Simulation summary

Q: What does HSE06 give for Ba3FeN3 (P6_3/m, #176)?
A: The calculated minimum vertical gap between the valence and conduction bands is 0.43 eV.

Q: What does PBEsol give for a (100) slab of ScTa3C3 (Cmcm, #63)?
A: The surface energy is 2.17 J/m2.

Q: What does r²SCAN+rVV10 give for a (001) slab of K4MgSi2Se2 (P-42m, #111) (remark: from the mean of two faces 0.3 eV apart)?
A: The semilocal IP is 1.55 eV and the EA (semi-local DFT) is 0.58 eV.

Task: estimate the r2SCAN result for the (10-1) surface of AuAl15Ti8O40 (Pm).
Answer: surface energy 0.90 J/m2